La-Au compound LaAu5 in #191 by PET-OMat-S (machine-learned potential) => G_Hill 20.23 GPa, VRH Young's modulus 57.05 GPa, elastic constant C11 144.6 GPa, elastic constant C12 95.97 GPa, elastic constant C13 80.70 GPa, elastic constant C33 145.8 GPa
sodium hafnium arsenide (Na2HfAs2) in #164 by PET-OMat-S (machine-learned potential) => G_Hill 20.42 GPa, VRH Young's modulus 49.31 GPa, elastic constant C11 77.04 GPa, elastic constant C12 27.04 GPa, elastic constant C13 20.74 GPa, elastic constant C33 21.48 GPa
Y2O2Te in I4/mmm by PBEsol => G_Hill 44.16 GPa, VRH Young's modulus 113.2 GPa, elastic constant C11 195.8 GPa, elastic constant C12 46.96 GPa, elastic constant C13 43.25 GPa
NaGaAsH in P3m1 by PET-OMAD-S (machine-learned potential) => G_Hill 24.72 GPa, VRH Young's modulus 59.58 GPa, elastic constant C11 92.89 GPa, elastic constant C12 26.65 GPa, elastic constant C13 11.96 GPa, elastic constant C33 42.87 GPa
potassium sodium hafnium fluoride (KNaHfF6) in #149 by SevenNet-0 (machine-learned potential) => G_Hill 9.44 GPa, VRH Young's modulus 24.66 GPa, elastic constant C11 44.50 GPa, elastic constant C12 24.28 GPa, elastic constant C13 14.55 GPa, elastic constant C33 19.48 GPa
NbV3Au4 in I4/mmm by PET-OMat-S (machine-learned potential) => G_Hill 53.33 GPa, VRH Young's modulus 142.6 GPa, largest normal-mode wavenumber at the simulation cell's Brillouin-zone center 203.2 cm-1, NbAu–VAu mixing energy (P4/mmm endmembers as reference) 14.29 meV per atom, Hill-averaged Poisson ratio 0.337, longitudinal wave speed cL in a polycrystal 4.053 km s⁻¹
defect zinc-blende Si3P4 by PBEsol => G_Hill 56.07 GPa, VRH Young's modulus 134.3 GPa, elastic constant C11 128.3 GPa, elastic constant C12 47.09 GPa, elastic constant C44 69.59 GPa, Hill-averaged Poisson ratio 0.198
strontium zirconium oxide (Sr6ZrO8) in #225 by rigid-ion Morse (force field) => G_Hill 40.36 GPa, VRH Young's modulus 101.7 GPa, elastic constant C11 139.9 GPa, elastic constant C12 36.23 GPa, elastic constant C44 34.10 GPa, Hill-averaged Poisson ratio 0.261
SnGe3Si8 in #156 by GFN1-xTB (tight binding) => G_Hill 35.01 GPa, VRH Young's modulus 91.02 GPa, elastic constant C11 124.1 GPa, elastic constant C12 51.18 GPa, elastic constant C13 46.82 GPa, elastic constant C33 145.2 GPa
Nb-Au compound NbAu in #11 by PET-OMAD-S (machine-learned potential) => G_Hill 22.91 GPa, VRH Young's modulus 65.81 GPa, Hill-averaged Poisson ratio 0.436, longitudinal wave speed cL in a polycrystal 3.800 km s⁻¹, polycrystalline transverse sound velocity 1.279 km s⁻¹, θD from the mean sound velocity 167.8 K
CsCl-type PdLu by PET-OMAD-S (machine-learned potential) => G_Hill 34.57 GPa, VRH Young's modulus 93.11 GPa, elastic constant C11 144.9 GPa, elastic constant C12 79.31 GPa, elastic constant C44 35.80 GPa, Hill-averaged Poisson ratio 0.347
In2Zn2Ag2TeSe5 in #1 by PET-OMAD-S (machine-learned potential) => G_Hill 17.28 GPa, VRH Young's modulus 46.68 GPa, largest normal-mode wavenumber at the simulation cell's Brillouin-zone center 226.1 cm-1, AgZnInTe3–AgZnInSe3 mixing energy (Cm endmembers as reference) 4.822 meV per atom, Hill-averaged Poisson ratio 0.351, longitudinal wave speed cL in a polycrystal 3.621 km s⁻¹
Ta-Rh-Sn compound TaRhSn in #216 by PET-OMAD-S (machine-learned potential) => G_Hill 73.95 GPa, VRH Young's modulus 194.2 GPa, elastic constant C11 268.2 GPa, elastic constant C12 125.5 GPa, elastic constant C44 75.72 GPa, Hill-averaged Poisson ratio 0.313
Ca3SrK2Rb2Sb4 in #42 by PET-OMat-S (machine-learned potential) => G_Hill 8.36 GPa, VRH Young's modulus 21.55 GPa, largest normal-mode wavenumber at the simulation cell's Brillouin-zone center 206.5 cm-1, RbKCa2Sb2–RbKSr2Sb2 mixing energy (P4mm endmembers as reference) 3.699 meV per atom, Hill-averaged Poisson ratio 0.290, longitudinal wave speed cL in a polycrystal 3.011 km s⁻¹
Ti2Sr2Ba2Se5S3 in #1 by MACE-MPA-0 (machine-learned potential) => G_Hill 12.73 GPa, VRH Young's modulus 32.97 GPa, largest normal-mode wavenumber at the simulation cell's Brillouin-zone center 427.6 cm-1, BaSrTiS4–BaSrTiSe4 mixing energy (P21/m endmembers as reference) -11.63 meV per atom, Hill-averaged Poisson ratio 0.295, longitudinal wave speed cL in a polycrystal 3.312 km s⁻¹
Au-Zn compound Au2Zn in #36 by PET-OMat-S (machine-learned potential) => G_Hill 19.34 GPa, VRH Young's modulus 54.71 GPa, Hill-averaged Poisson ratio 0.414, longitudinal wave speed cL in a polycrystal 3.005 km s⁻¹, polycrystalline transverse sound velocity 1.148 km s⁻¹, θD from the mean sound velocity 149.8 K
Ta-Nb-Pt-Al compound TaNb2Pt3Al6 in #65 by PET-OMat-S (machine-learned potential) => G_Hill 57.55 GPa, VRH Young's modulus 154.1 GPa, largest normal-mode wavenumber at the simulation cell's Brillouin-zone center 322.6 cm-1, Hill-averaged Poisson ratio 0.339, longitudinal wave speed cL in a polycrystal 4.912 km s⁻¹, polycrystalline transverse sound velocity 2.426 km s⁻¹
ZnCd3STe3 in #160 by PET-OMAD-S (machine-learned potential) => G_Hill 16.55 GPa, VRH Young's modulus 44.26 GPa, elastic constant C11 71.39 GPa, elastic constant C12 32.98 GPa, elastic constant C13 29.95 GPa, elastic constant C33 80.13 GPa
lithium scandium iridium phosphide (LiScIrP) in #216 by MACE-MPA-0 (machine-learned potential) => G_Hill 21.57 GPa, VRH Young's modulus 61.79 GPa, elastic constant C11 186.6 GPa, elastic constant C12 133.9 GPa, elastic constant C44 18.88 GPa, Hill-averaged Poisson ratio 0.432
In2Al2PBi3 in P3m1 by PET-MAD-S 1.6 (machine-learned potential) => G_Hill 21.41 GPa, VRH Young's modulus 55.45 GPa, elastic constant C11 74.05 GPa, elastic constant C12 32.12 GPa, elastic constant C13 25.31 GPa, elastic constant C33 92.82 GPa
ZrAl7 in Fm-3m by PBEsol => G_Hill 39.02 GPa, VRH Young's modulus 102.5 GPa, elastic constant C11 136.9 GPa, elastic constant C12 69.05 GPa, elastic constant C44 42.83 GPa, Hill-averaged Poisson ratio 0.314
Sb2OSTe in #12 by SevenNet-0+D3(BJ) (machine-learned potential) => G_Hill 10.87 GPa, VRH Young's modulus 28.34 GPa, largest normal-mode wavenumber at the simulation cell's Brillouin-zone center 535.8 cm-1, Hill-averaged Poisson ratio 0.303
AlZnBO4 in #82 by SevenNet-0 (machine-learned potential) => G_Hill 60.86 GPa, VRH Young's modulus 159.2 GPa, elastic constant C11 217.2 GPa, elastic constant C12 102.8 GPa, elastic constant C13 110.1 GPa, elastic constant C33 168.7 GPa
K4Sr4AsPBi2 in I4mm by MACE-MPA-0+D3(BJ) (machine-learned potential) => G_Hill 7.65 GPa, VRH Young's modulus 20.18 GPa, elastic constant C11 32.27 GPa, elastic constant C12 6.78 GPa, elastic constant C13 14.02 GPa, elastic constant C33 35.00 GPa
VCo3S4 in P-43m by LDA => G_Hill 26.48 GPa, VRH Young's modulus 71.44 GPa, elastic constant C11 145.0 GPa, elastic constant C12 45.76 GPa, elastic constant C44 16.92 GPa, Hill-averaged Poisson ratio 0.349
TaRuRhAl in I-4m2 by PET-OMAD-S (machine-learned potential) => G_Hill 98.87 GPa, VRH Young's modulus 259.6 GPa, elastic constant C11 335.0 GPa, elastic constant C12 168.4 GPa, elastic constant C13 189.7 GPa, elastic constant C33 315.0 GPa
TiCo2Al2 in I4/mmm by EAM (force field) => G_Hill 34.44 GPa, VRH Young's modulus 92.64 GPa, elastic constant C11 172.6 GPa, elastic constant C12 70.17 GPa, elastic constant C13 92.53 GPa, elastic constant C33 93.63 GPa
Cu2AlTlSe4 in I-4 by PET-OMAD-S (machine-learned potential) => G_Hill 21.71 GPa, VRH Young's modulus 58.30 GPa, elastic constant C11 79.41 GPa, elastic constant C12 52.86 GPa, elastic constant C13 53.32 GPa, elastic constant C33 78.29 GPa
Zr-Ni-Cu-Al compound ZrNiCuAl in #216 by MACE-MPA-0 (machine-learned potential) => G_Hill 49.70 GPa, VRH Young's modulus 133.7 GPa, elastic constant C11 189.8 GPa, elastic constant C12 120.6 GPa, elastic constant C44 63.37 GPa, Hill-averaged Poisson ratio 0.345
Ti-V-Rh compound TiV2Rh9 in #164 by MACE-MPA-0 (machine-learned potential) => G_Hill 135.3 GPa, VRH Young's modulus 343.7 GPa, largest normal-mode wavenumber at the simulation cell's Brillouin-zone center 241.2 cm-1, TiRh3–VRh3 mixing energy (Pm-3m endmembers as reference) 1.778 meV per atom, Hill-averaged Poisson ratio 0.270, longitudinal wave speed cL in a polycrystal 6.371 km s⁻¹
Zr-Rh-Pd-Ag compound ZrRhPdAg in #47 by PET-OMat-S (machine-learned potential) => G_Hill 73.56 GPa, VRH Young's modulus 191.5 GPa, Hill-averaged Poisson ratio 0.302, longitudinal wave speed cL in a polycrystal 5.036 km s⁻¹, polycrystalline transverse sound velocity 2.684 km s⁻¹, θD from the mean sound velocity 349.9 K
Nb-Os compound Nb11Os in #71 by SevenNet-0 (machine-learned potential) => G_Hill 12.83 GPa, VRH Young's modulus 37.63 GPa, Hill-averaged Poisson ratio 0.467, longitudinal wave speed cL in a polycrystal 4.698 km s⁻¹, polycrystalline transverse sound velocity 1.169 km s⁻¹, θD from the mean sound velocity 152.0 K